Formula, Space group, Theory, ρλ product along the least favorable axis [×10⁻¹⁶ Ω m²]
Ti3Nb2Pt, Cmmm, r²SCAN, 11.6
AgCu2GeSe4, I-42m, r²SCAN, 25.2